At the DFT-HSE06 level, a C dangling bond (backed by three Si) near the interface of SiO2 on the polar faces of 4H-SiC (model 3) (1.0 Å into the 4H-SiC from interface 2, the C face, (000-1), of 4H-SiC against SiO2) (remark: one site in one model; this method failed its lab check) shows an E(0/-1) − EV in terms of the 4H-SiC valence band edge of 1.88 eV, a 0/-1 transition level below the CBM of 4H-SiC of 1.25 eV, an E(0/-1) − EV, with EV of amorphous SiO2 of 4.53 eV and a (0/-1) charge transition level below the CBM of amorphous SiO2 of 2.94 eV.